Computed values

Formula; Theory; Remark; Surface reaction energy ΔE, each adsorbate in its own cell [eV]
reaction RuCp2* + O* → Ru(cyclo[CCHCHCHCH])(Cp)* + OH* on Ru(0001); r2SCAN+rVV10//rev-vdW-DF2; this method puts whole depositions too far uphill; -1.76
MoOF3* dissociation to MoOF2* + F* at the (111) surface of molybdenum; optB88-vdW//rev-vdW-DF2; this method puts whole depositions too far uphill; -0.53